crystal	symmetry	functional	remark	result
Np₂Pt₃Si₄	Cmcm	r2SCAN meta-GGA	-	density 11.98 g/cm³; energy above competing phases -16 meV/atom; cohesive energy 5.94 eV/atom; states at Fermi level 0.44 per eV per atom
DyNi₂Si₂	I4/mmm	GGA-PBE	4f moments left out	net magnetic moment 0.00 μB per atom
Ba3La2As4	P63/mcm	r2SCAN meta-GGA	-	net magnetic moment 0.00 μB per atom
Zr₃Pt₂Ga	Fd3̄m	r2SCAN meta-GGA	-	volume 18.8 Å³ per atom